Simulation summary

HSE06 predicts that SbBr₅Cl₆ [P1̄, triclinic] has a calculated smallest direct band-gap energy Eg,dir of 2.63 eV, a calculated SOC-corrected band gap of 2.52 eV and a calculated min. direct gap (incl. SOC) of 2.59 eV.
HSE06 gives Sr₆N₃BrF₂ [P3̄m1, trigonal] a calculated smallest direct band-gap energy Eg,dir of 2.74 eV and a calculated SOC-corrected band gap of 2.60 eV.
HSE06 gives Li₃Pa₂USe₆ [C2/m, monoclinic] a calculated smallest direct band-gap energy Eg,dir of 0.49 eV.
HSE06 predicts that Li₂VP₂O₇ [P1̄, triclinic] has a calculated smallest direct band-gap energy Eg,dir of 4.31 eV.
r2SCAN+rVV10 predicts that C18H16ClN3O2 [P-1] has a calculated smallest direct band-gap energy Eg,dir of 3.17 eV.
HSE06 gives Rb₂LiCrS₄ [Fddd, orthorhombic] a calculated smallest direct band-gap energy Eg,dir of 1.21 eV.
HSE06 predicts that K₃I₂Br [P3̄m1, trigonal] has a calculated smallest direct band-gap energy Eg,dir of 4.94 eV, a calculated SOC-corrected band gap of 4.60 eV and a calculated min. direct gap (incl. SOC) of 4.60 eV.
HSE06 gives YbGeI₄ [C2/m, monoclinic] a calculated smallest direct band-gap energy Eg,dir of 2.05 eV, a calculated SOC-corrected band gap of 1.44 eV and a calculated min. direct gap (incl. SOC) of 1.45 eV.
HSE06 gives C7H9N3O4 [P-1] a calculated smallest direct band-gap energy Eg,dir of 3.02 eV and a calculated SOC-corrected band gap of 2.84 eV.
HSE06 gives CsNa₅Se₃ [Cmcm, orthorhombic] a calculated smallest direct band-gap energy Eg,dir of 2.90 eV and a calculated SOC-corrected band gap of 2.82 eV.
HSE06 predicts that NaTl₂InBr₄ [P2/m, monoclinic] has a calculated smallest direct band-gap energy Eg,dir of 1.98 eV, a calculated SOC-corrected band gap of 1.78 eV and a calculated min. direct gap (incl. SOC) of 1.84 eV.
HSE06 predicts that C₁₃H₂₁NO₂ [P1̄, triclinic] has a calculated smallest direct band-gap energy Eg,dir of 5.51 eV and a calculated SOC-corrected band gap of 5.51 eV.